Q: What does r2SCAN+SOC give for Ta replacing Ir in CuAu-type NbIr (sublattice concentration 1/16) (remark: doubtful: it includes the strain energy of another functional's geometry)?
A: The substitution energy is 1.26 eV.

Task: estimate the GGA-PBEsol result for Y replacing La in NaCaLaF6 (P3, no. 143) (sublattice concentration 1/6).
Answer: substitution energy -0.09 eV

Q: What does r2SCAN+D3(BJ) give for Ag replacing Ta (6-fold site) in Ta3B2 (P4/mbm, no. 127) (sublattice concentration 1/24)?
A: The substitution energy is 4.80 eV.

Task: estimate the HSE result for N replacing O in SrIn2O4 (Fd-3m, no. 227) (sublattice concentration 1/16) (remark: doubtful: it includes the strain energy of another functional's geometry).
Answer: substitution energy 5.10 eV